{"compound": "Ag2KCs3As2", "space_group": "Pm", "method": "r2SCAN+rVV10", "electron effective mass along b [m₀]": 0.31, "effective electron mass at 12° to the a direction [m₀]": 0.51, "electron effective mass at 12° from the normal to the ab plane [m₀]": 0.69}
{"compound": "Mn3WV2", "space_group": "P4/mmm", "method": "r²SCAN", "λ_dip (reflectance) [nm]": 460, "R_min at the reflectivity dip [%]": 47}
{"compound": "TlAsTe2", "space_group": "R3m", "method": "r2SCAN+rVV10", "calculated VBM–CBM gap [eV]": 0.31, "lab value": "TlAsTe2 (amorphous): optical gap 0.62 eV (300 K)"}
{"compound": "Cu4AgSb", "space_group": "F-43m", "method": "r²SCAN", "volume-normalised absorption cross-section of a small spherical particle in water over 400–700 nm [μm²/μm³]": 16, "volume-normalised absorption cross-section of a small spherical particle in water over 700–1350 nm [μm²/μm³]": 2.5}
{"compound": "C6H12PON3", "space_group": "R3m", "method": "r2SCAN+rVV10", "hull distance [meV/atom]": 225, "E_coh per atom [eV/atom]": 4.32, "crystal density [g cm⁻³]": 1.63}
{"compound": "Pd5Sc", "space_group": "P-62m", "method": "r²SCAN", "bulk modulus K [GPa]": 166}
{"compound": "MgIr2In4", "space_group": "R-3m", "method": "r²SCAN", "⟨V_Bader⟩(Mg) [Å^3]": 8.9, "⟨V_Bader⟩(Ir) [Å^3]": 29.1, "⟨V_Bader⟩(In) [Å^3]": 22.8}
{"compound": "In3Ti2", "space_group": "P4/m", "method": "r²SCAN", "elastic stiffness C16 [GPa]": -3.7}
{"compound": "AmK2F6", "space_group": "Immm", "method": "HSE06", "calculated direct gap Eg^dir [eV]": 3.61}
{"compound": "TiB", "space_group": "Cmcm", "method": "r²SCAN", "(ρλ)_max (worst transport axis) [×10⁻¹⁶ Ω m²]": 19.2}
{"compound": "Au2Ag2Cu7", "space_group": "P-1", "method": "r²SCAN", "density of states at the Fermi level with spin-orbit coupling [per eV per atom]": 0.28}
{"compound": "UKCs2Te4", "space_group": "P2/m", "method": "r2SCAN+rVV10", "electron effective mass along b [m₀]": 1.2, "electron effective mass at 12° from [101] [m₀]": 31}